First-principles data

## N(CH3)2 adsorbed on CsCl-type RuSi(110) with Ru/Si termination
rev-vdW-DF2 results
shortest N–Si bond length between adsorbate and surface: 1.86 Å
shortest N–Ru bond length between adsorbate and surface: 2.34 Å
longest carbon-hydrogen bond length in the adsorbate: 1.11 Å
longest carbon-nitrogen bond length in the adsorbate: 1.48 Å

## CH3NH adsorbed on Co/Si-terminated CoSi(100)
rev-vdW-DF2 results
shortest N–Si bond length between adsorbate and surface: 1.82 Å
shortest N–Co bond length between adsorbate and surface: 2.06 Å
r(C–H) within the adsorbate: 1.10 Å
r(C–N) within the adsorbate: 1.48 Å
r(N–H) within the adsorbate: 1.02 Å

## SiClN(CH3)2/MoSi2(10-11) (hexagonal phase, Si termination)
rev-vdW-DF2 results
shortest N–Si bond length between adsorbate and surface: 1.96 Å
shortest Si–Mo bond length between adsorbate and surface: 2.59 Å
nearest-neighbor distance from adsorbate Si to surface Si: 2.62 Å
r(C–N) within the adsorbate: 1.49 Å
r(N–Si) within the adsorbate: 1.96 Å
r(Si–Cl) within the adsorbate: 2.12 Å

## SiCl2N(C(CH3)(NCH3))(CH3) adsorbed on Si-terminated IrSi(011) (axes b < a < c)
rev-vdW-DF2 results
remark: some starts fell apart, so it may be short-lived
shortest N–Si bond length between adsorbate and surface: 1.86 Å
shortest Si–Ir bond length between adsorbate and surface: 2.28 Å
longest carbon-nitrogen bond length in the adsorbate: 1.47 Å
intra-adsorbate C–C bond length: 1.50 Å
r(N–Si) within the adsorbate: 1.83 Å
longest silicon-chlorine bond length in the adsorbate: 2.15 Å

## CH3NH adsorbed on Si-terminated CoSi2(111)
rev-vdW-DF2 results
shortest N–Si bond length between adsorbate and surface: 1.80 Å
shortest N–Co bond length between adsorbate and surface: 2.09 Å
r(C–H) within the adsorbate: 1.10 Å
r(C–N) within the adsorbate: 1.47 Å
r(N–H) within the adsorbate: 1.03 Å

## SiBr2N(CH3)2 on Si-terminated NbSi2(10-12)
rev-vdW-DF2 results
remark: some starts fell apart, so it may be short-lived
shortest N–Si bond length between adsorbate and surface: 1.94 Å
shortest Si–Nb bond length between adsorbate and surface: 2.61 Å
nearest-neighbor distance from adsorbate Si to surface Si: 2.67 Å
r(C–N) within the adsorbate: 1.49 Å
r(N–Si) within the adsorbate: 1.95 Å
longest silicon-bromine bond length in the adsorbate: 2.29 Å

## CH3N on Si-terminated Mo5Si3(110)
rev-vdW-DF2 results
shortest N–Si bond length between adsorbate and surface: 1.82 Å
shortest N–Mo bond length between adsorbate and surface: 2.13 Å
r(C–H) within the adsorbate: 1.10 Å
r(C–N) within the adsorbate: 1.47 Å

## SiI2N(C(CH3)(NCH3))(CH3) adsorbate on Si-terminated NiSi2(111)
rev-vdW-DF2 results
shortest N–Si bond length between adsorbate and surface: 1.87 Å
shortest Si–Ni bond length between adsorbate and surface: 2.28 Å
nearest-neighbor distance from adsorbate Si to surface Si: 2.46 Å
longest carbon-nitrogen bond length in the adsorbate: 1.47 Å
intra-adsorbate C–C bond length: 1.50 Å
r(N–Si) within the adsorbate: 1.84 Å

## CH3CH(CH3)NH2 on Ni/Si-terminated NiSi(111)
rev-vdW-DF2 results
shortest N–Si bond length between adsorbate and surface: 1.96 Å
intra-adsorbate C–C bond length: 1.52 Å
r(C–N) within the adsorbate: 1.51 Å

## SiN adsorbed on Si-terminated PtSi(011) (axes b < a < c)
rev-vdW-DF2 results
shortest N–Si bond length between adsorbate and surface: 1.70 Å
shortest Si–Pt bond length between adsorbate and surface: 2.43 Å
nearest-neighbor distance from adsorbate Si to surface Si: 2.60 Å
r(N–Si) within the adsorbate: 1.67 Å

## N(CH3)2/t-WSi2(112) (Si-terminated)
rev-vdW-DF2 results
shortest N–Si bond length between adsorbate and surface: 1.73 Å
longest carbon-hydrogen bond length in the adsorbate: 1.11 Å
longest carbon-nitrogen bond length in the adsorbate: 1.46 Å

## (3-aminopropyl)triethoxysilane adsorbed on amorphous SiO2 with 4.1 F per nm², coverage 0.69 per nm², intact
r²SCAN+rVV10 results
remark: one small patch, and a learned potential made the glass; the surface is metastable, as it has a lower form
shortest bond from adsorbate N to surface Si: 2.01 Å
largest change in carbon-nitrogen bond length on adsorption: 0.031 Å
largest change in nitrogen-hydrogen bond length on adsorption: 0.014 Å
largest change in silicon-oxygen bond length on adsorption: -0.013 Å

## NH3 adsorbed on an amorphous Si3N4 surface carrying 4.3 NH2 and 4.3 NH groups per nm², not dissociated, surface concentration 0.86E14 cm-2
r²SCAN+rVV10 results
remark: one small patch, and a learned potential made the glass; the surface is metastable, as it has a lower form
shortest bond from adsorbate N to surface Si: 2.05 Å
shortest H-bond donated by the adsorbate (N–H···N, H···acceptor distance): 2.02 Å
largest change in nitrogen-hydrogen bond length on adsorption: 0.012 Å

## N2H4 on the 2×1 reconstructed Si(100) surface terminated by one Cl per dimer atom, not dissociated, surface concentration 0.85E14 cm-2
r²SCAN+rVV10 results
shortest bond from adsorbate N to surface Si: 1.98 Å
d_min(H···Cl) for N-H···Cl hydrogen bonds donated by the adsorbate: 2.45 Å
largest change in N-N bond length on adsorption: 0.020 Å
largest change in nitrogen-hydrogen bond length on adsorption: 0.010 Å